Simulation summary

We ran r2SCAN+rVV10 on C14H18Br2I2N2 (space group P-1) and found that its Bader partial charge averaged over C sites is 0.13 e, its Bader partial charge averaged over H sites is 0.06 e, its Bader partial charge averaged over N sites is -1.31 e, its Bader partial charge averaged over I sites is 0.30 e and its Bader partial charge averaged over Br sites is -0.47 e.
When Ba2AgN (space group Cmcm) is calculated with r2SCAN+rVV10, the Bader partial charge averaged over Ba sites is 1.24 e, the Bader partial charge averaged over Ag sites is -0.70 e and the Bader partial charge averaged over N sites is -1.78 e.
We ran r²SCAN on tetragonal CrCo2Rh9 (space group P4/mmm, no. 123) and found that its Bader partial charge averaged over Cr sites is 1.03 e, its Bader partial charge averaged over Co sites is 0.50 e and its Bader partial charge averaged over Rh sites is -0.23 e.
When monoclinic KYSiSe4 (space group P21, no. 4) is calculated with r2SCAN+rVV10, the Bader partial charge averaged over K sites is 0.84 e, the Bader partial charge averaged over Y sites is 1.98 e, the Bader partial charge averaged over Si sites is 2.27 e and the Bader partial charge averaged over Se sites is -1.27 e.
When monoclinic Tl5I6 (space group C2/m, no. 12) is calculated with r2SCAN+rVV10, the Bader partial charge averaged over Tl sites is 0.60 e and the Bader partial charge averaged over I sites is -0.50 e.
We ran r²SCAN on tetragonal Zr3Ru4Zn (space group P4/mmm, no. 123) and found that its Bader partial charge averaged over Zr sites is 1.55 e, its Bader partial charge averaged over Ru sites is -1.21 e and its Bader partial charge averaged over Zn sites is 0.20 e.
When monoclinic C12H11BrO2 (space group P21, no. 4) is calculated with r2SCAN+rVV10, the Bader partial charge averaged over C sites is 0.14 e, the Bader partial charge averaged over H sites is 0.07 e, the Bader partial charge averaged over O sites is -1.17 e and the Bader partial charge averaged over Br sites is -0.09 e.
When tetragonal Cs2KRuOF5 (space group I4mm, no. 107) is calculated with r²SCAN, the Bader partial charge averaged over Cs sites is 0.92 e, the Bader partial charge averaged over K sites is 0.89 e, the Bader partial charge averaged over Ru sites is 1.97 e, the Bader partial charge averaged over O sites is -0.92 e and the Bader partial charge averaged over F sites is -0.75 e.
We ran r2SCAN+U+rVV10 on monoclinic KCuMoCl6 (space group C2/c, no. 15) and found that its Bader partial charge averaged over K sites is 0.88 e, its Bader partial charge averaged over Cu sites is 1.03 e, its Bader partial charge averaged over Mo sites is 1.77 e and its Bader partial charge averaged over Cl sites is -0.61 e.
We ran r2SCAN+rVV10 on triclinic NH4AgMoSe4 (space group P1, no. 1) and found that its Bader partial charge averaged over Ag sites is 0.26 e, its Bader partial charge averaged over Mo sites is 1.27 e, its Bader partial charge averaged over N sites is -1.14 e, its Bader partial charge averaged over H sites is 0.48 e and its Bader partial charge averaged over Se sites is -0.58 e.
When CsLaIn2Br6 (space group R3) is calculated with r2SCAN+rVV10, the Bader partial charge averaged over Cs sites is 0.85 e, the Bader partial charge averaged over La sites is 2.01 e, the Bader partial charge averaged over In sites is 0.73 e and the Bader partial charge averaged over Br sites is -0.72 e.
We ran r2SCAN+U+rVV10 on trigonal RbV3Cl12 (space group P-3, no. 147) and found that its Bader partial charge averaged over Rb sites is 0.89 e, its Bader partial charge averaged over V sites is 1.83 e and its Bader partial charge averaged over Cl sites is -0.53 e.
We ran r²SCAN on tetragonal Y4ZnAl3 (space group P4/mmm, no. 123) and found that its Bader partial charge averaged over Y sites is 1.38 e, its Bader partial charge averaged over Zn sites is -1.35 e and its Bader partial charge averaged over Al sites is -1.39 e.
We ran r²SCAN on rhombohedral La6RuRh2Pd (space group R3, no. 146) and found that its Bader partial charge averaged over La sites is 1.11 e, its Bader partial charge averaged over Ru sites is -1.77 e, its Bader partial charge averaged over Rh sites is -1.71 e and its Bader partial charge averaged over Pd sites is -1.50 e.
When orthorhombic K2Ni3S4 (space group Fddd, no. 70) is calculated with r²SCAN, the Bader partial charge averaged over K sites is 0.83 e, the Bader partial charge averaged over Ni sites is 0.47 e and the Bader partial charge averaged over S sites is -0.76 e.
When monoclinic Ti2Pt2SnSi (space group Pm, no. 6) is calculated with r²SCAN, the Bader partial charge averaged over Ti sites is 1.57 e, the Bader partial charge averaged over Pt sites is -1.90 e, the Bader partial charge averaged over Sn sites is 0.29 e and the Bader partial charge averaged over Si sites is 0.38 e.
We ran r²SCAN on cubic Ca3Pt4Al4 (space group I-43m, no. 217) and found that its Bader partial charge averaged over Ca sites is 1.44 e, its Bader partial charge averaged over Pt sites is -2.92 e and its Bader partial charge averaged over Al sites is 1.84 e.
When monoclinic Ca3Ga2Sn4 (space group C2/m, no. 12) is calculated with r²SCAN, the Bader partial charge averaged over Ca sites is 1.38 e, the Bader partial charge averaged over Ga sites is -0.32 e and the Bader partial charge averaged over Sn sites is -0.87 e.
We ran r²SCAN on tetragonal BaAu2Ge2 (space group I4/mmm, no. 139) and found that its Bader partial charge averaged over Ba sites is 1.34 e, its Bader partial charge averaged over Au sites is -0.83 e and its Bader partial charge averaged over Ge sites is 0.16 e.
When MgCo3Al2 (space group P4/mmm) is calculated with r²SCAN, the Bader partial charge averaged over Mg sites is 1.56 e, the Bader partial charge averaged over Co sites is -1.83 e and the Bader partial charge averaged over Al sites is 1.96 e.
We ran r2SCAN+U+rVV10 on orthorhombic LiTl2MnBr5 (space group Cmc21, no. 36) and found that its Bader partial charge averaged over Li sites is 0.89 e, its Bader partial charge averaged over Tl sites is 0.69 e, its Bader partial charge averaged over Mn sites is 1.36 e and its Bader partial charge averaged over Br sites is -0.73 e.
We ran r2SCAN+rVV10 on monoclinic Sc2Br2Cl (space group C2/m, no. 12) and found that its Bader partial charge averaged over Sc sites is 1.10 e, its Bader partial charge averaged over Br sites is -0.72 e and its Bader partial charge averaged over Cl sites is -0.77 e.
When orthorhombic Y2Sc3Pd4Si6 (space group Immm, no. 71) is calculated with r²SCAN, the Bader partial charge averaged over Y sites is 1.67 e, the Bader partial charge averaged over Sc sites is 1.59 e, the Bader partial charge averaged over Pd sites is -1.01 e and the Bader partial charge averaged over Si sites is -0.68 e.
When monoclinic KYGeS3 (space group P21/m, no. 11) is calculated with r2SCAN+rVV10, the Bader partial charge averaged over K sites is 0.83 e, the Bader partial charge averaged over Y sites is 2.01 e, the Bader partial charge averaged over Ge sites is 0.74 e and the Bader partial charge averaged over S sites is -1.20 e.